Compound, Symmetry, System, Method, Remark, Result
gas-phase dissociation Hnacnac → nacnac + H, -, "parent molecule: N,N'-dimethyl-2,4-pentanediimine (enamine), nacnac: the neutral radical of the N,N'-dimethyl-2,4-pentanediiminato ligand", ωB97M-V//ωB97X-D3(BJ), not checked against measurements, dissociation energy at 0 K 3.87 eV
silicon-I, -, "interstitial zirconium (Zr_i), charge 0, spin 1, about C3v symmetry, nucleus: Si with 4 Si at 2.34 to 2.47 Å and 1 Zr at 2.78 Å, 2.78 Å from the atom with the most spin, mean of 3 alike", DD-PBE0 on HSE06 geometries, the ground state is unsure; not fully relaxed, site spin magnetisation (Voronoi-cell integration) 0.116 electrons
first-order saddle point on the gas-phase ligand-exchange pathway from VOCl3 + Zn(C2H5)2 to VO(C2H5)Cl2 + Zn(C2H5)Cl, -, singlet path, ωB97X-D3(BJ), -, incipient Zn–Cl bond distance 2.82 angstrom; BO_Mayer(Zn–Cl) of the forming bond 0.12
orthorhombic nickel monosilicide, Pnma, silicon interstitial (Si_i), PBEsol + transition-state theory with r2SCAN vibrations, the same calculation in r2SCAN missed its lab check on diffusion in compounds; its lowest form is Si on Ni's site plus Ni interstitial, "log10(D_defect,b / cm² s⁻¹) at 300 °C -11.7"
cubic molybdenum, Im-3m, "solute element Cu at the (110)-oriented free surface, unreconstructed, with the step along [1-11], on the vicinal (5 4 -1) surface with terraces 11.5 Å wide, one Cu per 8.1 Å of step, relative to Cu in place of a top-layer Mo atom in the terrace's middle", r2SCAN+rVV10 on rescaled PBEsol geometries, not checked against measurements, "substitutional site energy at a step-edge Mo position -0.34 eV; site energy E_site of an impurity substituting for an outermost-layer Mo atom at the bottom of the step 0.64 eV; site energy as a step-attached adatom (extra Mo atom referenced to the bulk) -0.28 eV; E_site (solute adatom on the terrace, μ_Mo = E_bulk per atom) 0.31 eV"
alpha-quartz SiO2, P3221, "Cr on Si's site, charge +1, spin 1/2, about C2 symmetry, nucleus: O with 2 Si at 1.60 to 1.62 Å, 3.54 Å from the atom with the most spin, mean of 2 alike", HSE06, -, ¹⁷O isotropic hyperfine coupling constant -1.38 MHz; anisotropic ¹⁷O hyperfine coupling constant b (A∥ = a + 2b) -0.48 MHz; e²qQ/h for ¹⁷O -5.35 MHz; electric field gradient asymmetry parameter 0.26; site spin magnetisation (Voronoi-cell integration) 0.001 electrons; Np↑ − Np↓ in the atom's PAW sphere 0.001 electrons
"amorphous multicomponent oxide with In, Ga and Zn cations in a mole ratio of 2:2:1", -, "In atom (bonded to 6 O at 2.07 to 2.44 Å), defect-free, quenched sample 2", r2SCAN, "such values missed their lab check, which had only other elements; a learned potential made the glass", indium-115 quadrupolar coupling C_Q 227 MHz; quadrupolar asymmetry parameter ηQ 0.61
tetragonal niobium trialuminide, I4/mmm, "O bound to the Nb vacancy, O next to 4 Al, including the vacancy's formation, O taken from O2 gas, removed Nb referred to the pure element", PBEsol on rescaled r2SCAN geometries, not checked against measurements, solution energy E_sol excluding zero-point energy -0.98 eV; solution energy including r2SCAN zero-point energy -0.97 eV
cubic purple plague, Fm-3m, aluminum-site carbon (C_Al), RPBE, not checked against measurements, "formation energy above that of the most favorable C site, at the Au-rich extreme where the formation energy of a native defect falls to zero 1.72 eV; formation energy above that of the most favorable C site, at the Al-rich extreme where the formation energy of a native defect falls to zero 3.40 eV; relative formation energy of C (most stable site = 0) at chemical potentials midway between the two limits 2.26 eV"
"vacancy-compensated antipolar Pbca-HfO2 (6.25 cation% La, 6.25 cation% Sc, 3.12% of O sites vacant)", -, "stress-free, one quasi-random Hf28La2Sc2O62 cell", r2SCAN+rVV10, not checked against measurements, calculated bandgap energy (counting any defect levels) 4.06 eV
rutile-structured TiO2, -, "(100) film strained 25% of the way to the lattice of WO2, space group Pnnm", LDA, not checked against measurements, strain energy relative to the unstrained cell 9.6 meV per formula unit; in-plane stress (σxx + σyy)/2 (tensile positive) -1.9 GPa; in-plane strain ε∥ applied via the basal lattice parameter (> 0 for tension) 1.69 %; in-plane film strain due to the mismatch in c (positive if tensile) -1.41 %
rutile-type TiO2 with 1 Sn substituted for Ti per 8 formula units, -, "(101) film clamped to the lattice of IrO2, space group P-1", DD-PBE0 on r2SCAN+rVV10 geometries, not checked against measurements; for one orientation of the dopants, calculated bandgap energy 3.25 eV